DFT results

LaIr₂GeP in P4/nmm, neutral missing Ir atom (5-fold site), 30-atom simulation cell by DFT (PBEsol) => electronic DOS in a window of about ±0.4 eV centered on the Fermi energy 0.518 states/eV per atom
SrAgCu in I-4m2, Pd-for-Cu substitution, site fraction 1/10 by DFT (r2SCAN) => electronic DOS in a window of about ±0.4 eV centered on the Fermi energy 0.381 states/eV per atom
K₂HgGeSe₄ in I-42m by r2SCAN+SOC => electron effective mass m* 0.47 m₀
fergusonite LuNbO₄, (110) surface plane, 9.3 Å thick film by DFT (PBEsol) => surface formation energy 1.14 J/m²
Pt₉Sn₂Bi in P4/mmm, neutral interstitial C, pure-element reservoirs, 24-atom supercell by r2SCAN+SOC (remark: doubtful: it includes the strain energy of another functional's geometry) => formation enthalpy 2.72 eV
ZnSnSbBi in R3m, (11-20) surface plane, 6.8 Å thick film by DFT (PBEsol) => surface formation energy 0.43 J/m²
Ta₂Pd₉Ga in P4/mmm, neutral missing Pd atom (site 4 of 4), 24-atom simulation cell by SOGGA => electronic DOS in a window of about ±0.4 eV centered on the Fermi energy 0.633 states/eV per atom
BaMgAg₂In in I-4m2, (100) surface plane, 4.5 Å thick film by HISS => calculated band gap 0.00 eV
TaNb₈ in I4/mmm, (100) surface plane, 9.8 Å thick film by DFT (r2SCAN) => surface formation energy 2.41 J/m²
In4GaAl3P8 in Pm by AK13 => calculated maximum bandgap in the neighbourhood of the Fermi energy 2.018 eV, calculated energy of the lowest unoccupied state relative to the highest occupied state 2.018 eV
lisiguangite (CuPtBiS₃), Se-for-S substitution (next to 1 Cu and 2 Pt), site fraction 1/24 by hybrid DFT (HSE06) (remark: doubtful: the cell isn't fully relaxed) => substitutional energy 0.23 eV
Y₂ScAlO₆ in R-3 by DFT (r2SCAN) => unit cell dimension a 5.482 angstrom, cell length c 13.07 angstrom
Y8GeAs4S3 in R-3m, neutral S vacancy, 32-atom cell by r2SCAN+SOC => electronic DOS in a window of about ±0.4 eV centered on the Fermi energy 0.263 states/eV per atom
Na₂LiRhH₆ in Fm-3m, neutral missing Na atom, pure-element reservoirs, 40-atom supercell by DFT (PBEsol) => formation enthalpy 3.81 eV
B20 CoSi in P213, Fe substituting for Si, 1 in 16 by DFT (PBEsol) (remark: doubtful: the moment doesn't fit the electron count, so bands are partly filled on this k-mesh) => calculated energy of the lowest unoccupied state relative to the highest occupied state 0.000 eV
Ba₂PtSi in R3m, (11-20) surface plane, 4.3 Å thick film by DFT (PBEsol) => calculated band gap 0.00 eV
NbMo₅ in C2/m, (010) surface plane, 6.7 Å thick film by HSE03 (remark: doubtful: it includes the strain energy of another functional's geometry) => surface formation energy 3.21 J/m²
Mo₆GaSi in Pm-3, Al-for-Si substitution, site fraction 1/4 by PBEsol+DMFT => long-time d-shell moment in the paramagnet (maximum over sites) 0.064 μB, largest instantaneous d-electron local moment 1.751 μB
Hf₂Rh₆C in Fm-3m, neutral missing C atom, pure-element reservoirs, 36-atom supercell by hybrid DFT (HSE06) (remark: doubtful: it includes the strain energy of another functional's geometry) => formation enthalpy 0.86 eV
TaRh₂Ga in P4/mmm by DFT (PBEsol) => lowest optical phonon frequency at Γ (imaginary shown as negative) 124.0 cm-1
LiBeAs in P63mc, (11-20) surface, 7.7 Å film by HISS => electron affinity 2.74 eV
Si₄C in C2/m, neutral missing Si atom (site 3 of 4), 30-atom simulation cell by DFT (LDA) => electronic DOS in a window of about ±0.4 eV centered on the Fermi energy 0.202 states/eV per atom
RbBrCl₂ in R-3m by evGW0@PBEsol => calculated maximum bandgap in the neighbourhood of the Fermi energy 5.339 eV, calculated energy of the lowest unoccupied state relative to the highest occupied state 5.339 eV
LiCu₃ in R-3m by GAM => electronic DOS in a window of about ±0.4 eV centered on the Fermi energy 0.305 states/eV per atom